GGA-PBEsol run on In3AlN2SbP (Cm) finished: density = 5.595 g/cm³, mean distance to the nearest neighbour = 2.192 Å, lattice constant a = 14.23 Å, lattice constant b = 3.877 Å, lattice constant c = 6.725 Å, β of the conventional cell = 118.0 °
HSE run on Br4FeNa2 (#65) finished: density = 3.447 g/cm³, mean distance to the nearest neighbour = 2.739 Å, lattice constant a = 8.660 Å, lattice constant b = 11.67 Å, lattice constant c = 4.019 Å, mean distance from Na to its 6 nearest neighbours = 2.958 Å
r²SCAN run on K2SnF6 (P-31m) finished: density = 3.240 g/cm³, mean distance to the nearest neighbour = 2.125 Å, lattice constant a = 6.108 Å, lattice constant c = 4.931 Å, mean distance from the K site to its 6 nearest neighbours = 2.636 Å
r²SCAN run on Cd2Mg4Se5Te (#1) finished: density = 4.141 g/cm³, mean distance to the nearest neighbour = 2.604 Å, lattice constant a = 7.012 Å, lattice constant b = 7.459 Å, lattice constant c = 7.471 Å, mean distance from Te to its 4 nearest neighbours = 2.785 Å
GGA-PBEsol run on GeIr (#198) finished: density = 15.28 g/cm³, mean distance to the nearest neighbour = 2.553 Å, lattice constant a = 4.865 Å, mean distance from the Ir site to its 13 nearest neighbours = 2.799 Å
r²SCAN run on Ge6SSe3Te2 (#25) finished: density = 5.400 g/cm³, mean distance to the nearest neighbour = 2.629 Å, lattice constant a = 3.940 Å, lattice constant b = 5.780 Å, mean distance from the Ge site to its 6 nearest neighbours = 2.933 Å
r²SCAN run on HfInSe (#129) finished: density = 9.646 g/cm³, mean distance to the nearest neighbour = 2.794 Å, lattice constant a = 3.860 Å, lattice constant c = 8.601 Å, mean distance from the In site to its 4 nearest neighbours = 2.730 Å
GGA-PBEsol run on ordered Sn2.5Si1.5C (#160) finished: density = 5.870 g/cm³, mean distance to the nearest neighbour = 2.374 Å, lattice constant a = 3.232 Å, lattice constant c = 65.85 Å, mean distance from the Sn site to its first shell of neighbours = 2.724 Å
r²SCAN run on B2 rhodium aluminide (#221), -1% biaxial strain in the (110) plane finished: density = 8.274 g/cm³, mean distance to the nearest neighbour = 2.553 Å, shortest distance from Al to its first shell of neighbours = 2.553 Å, longest distance from Al to its first shell of neighbours = 2.583 Å, strain normal to the (110) plane = 0.734 %; vs lab value: unstrained RhAl (Pm-3m): density 8.1 g/cm³ (X-ray)
GGA-PBEsol run on CdHg4Se4Te (#8) finished: density = 7.582 g/cm³, mean distance to the nearest neighbour = 2.666 Å, lattice constant a = 14.53 Å, lattice constant b = 4.389 Å, lattice constant c = 10.73 Å, β of the conventional cell = 119.6 °
r²SCAN run on Br4CsI2KTe (#119) finished: density = 4.070 g/cm³, mean distance to the nearest neighbour = 3.048 Å, lattice constant a = 7.930 Å, lattice constant c = 11.33 Å, mean distance from Cs to its 12 nearest neighbours = 3.980 Å, mean distance from K to its 12 nearest neighbours = 3.980 Å
r²SCAN run on Cu3Au-type Ni3Pt, +1% biaxial strain in the (001) plane finished: density = 12.85 g/cm³, mean distance to the nearest neighbour = 2.561 Å, shortest distance from Pt to its first shell of neighbours = 2.561 Å, longest distance from Pt to its first shell of neighbours = 2.587 Å, strain normal to the (001) plane = -1.088 %
r²SCAN run on Al5CuY (#123) finished: density = 3.848 g/cm³, mean distance to the nearest neighbour = 2.649 Å, lattice constant a = 4.256 Å, lattice constant c = 6.846 Å, mean distance from the Cu site to its 8 nearest neighbours = 2.521 Å
r²SCAN run on HfMgO4Zn (#8) finished: density = 6.125 g/cm³, mean distance to the nearest neighbour = 1.954 Å, lattice constant a = 11.19 Å, lattice constant b = 3.272 Å, lattice constant c = 5.128 Å, β of the conventional cell = 106.4 °
HSE run on AgGaMgSSe2 (#1) finished: density = 4.439 g/cm³, mean distance to the nearest neighbour = 2.394 Å, lattice constant a = 7.089 Å, lattice constant b = 7.091 Å, lattice constant c = 7.184 Å, mean distance from Se to its 4 nearest neighbours = 2.559 Å
GGA-PBEsol run on Se2Sr3Te (#164) finished: density = 4.761 g/cm³, mean distance to the nearest neighbour = 3.149 Å, lattice constant a = 4.479 Å, lattice constant c = 11.01 Å, mean distance from the Sr site to its 6 nearest neighbours = 3.172 Å
GGA-PBEsol run on MgMoBr6 (R-3) finished: density = 4.748 g/cm³, mean distance to the nearest neighbour = 2.541 Å, lattice constant a = 6.454 Å, lattice constant c = 17.44 Å, mean distance from the Br site to its 2 nearest neighbours = 2.597 Å
r²SCAN run on LaO4Sr3 (#12) finished: density = 5.658 g/cm³, mean distance to the nearest neighbour = 2.547 Å, lattice constant a = 12.10 Å, lattice constant b = 3.638 Å, lattice constant c = 6.314 Å, β of the conventional cell = 100.4 °
r2SCAN+D3(BJ) run on BrHTeZr (#160) finished: density = 5.903 g/cm³, mean distance to the nearest neighbour = 2.491 Å, lattice constant a = 3.673 Å, lattice constant c = 21.65 Å, mean distance from the Br site to its 6 nearest neighbours = 2.830 Å
r²SCAN run on TaTiW2 (#12) finished: density = 15.08 g/cm³, mean distance to the nearest neighbour = 2.761 Å, lattice constant a = 5.570 Å, lattice constant b = 9.002 Å, lattice constant c = 2.786 Å, β of the conventional cell = 110.0 °
r2SCAN+rVV10 run on Sn3GeO4 (Pm) finished: density = 5.464 g/cm³, mean distance to the nearest neighbour = 2.043 Å, lattice constant a = 4.096 Å, lattice constant b = 3.225 Å, lattice constant c = 11.34 Å, β of the conventional cell = 90.58 °
r²SCAN run on NiB (P63/mmc) finished: density = 6.873 g/cm³, mean distance to the nearest neighbour = 1.925 Å, lattice constant a = 3.345 Å, lattice constant c = 3.466 Å, mean distance from the Ni site to its 6 nearest neighbours = 2.117 Å; vs lab value: NiB (CrB type, Cmcm): density 7.13 g/cm³
GGA-PBEsol run on CuI4In (#82) finished: density = 5.065 g/cm³, mean distance to the nearest neighbour = 2.603 Å, lattice constant a = 6.159 Å, lattice constant c = 11.86 Å, mean distance from the In site to its 4 nearest neighbours = 2.752 Å
r²SCAN run on AlB2-type BaGa2 finished: density = 5.310 g/cm³, mean distance to the nearest neighbour = 2.903 Å, lattice constant a = 4.410 Å, lattice constant c = 5.139 Å, mean distance from the Ga site to its 3 nearest neighbours = 2.546 Å; vs lab value: a = 4.429, c = 5.076 Å (AlB2 type)